Formula & Case & Theory & Remark & ¹⁷O quadrupolar coupling constant C_Q [MHz] \\
\hline
low-density a-InGaZnO$_{4}$ model with ρ = 5.24 g·cm⁻³ & O atom (bonded to 1 In and 3 Zn; 3.22 Å from the defect) at interstitial H (charge +1; as a hydroxyl; nearest metals Zn at 2.4 Å, In at 2.6 Å, Zn at 2.6 Å, Zn at 2.8 Å and In at 2.9 Å) & LAK on r2SCAN geometries & such values missed their lab check; a learned potential made the glass & 1.72 \\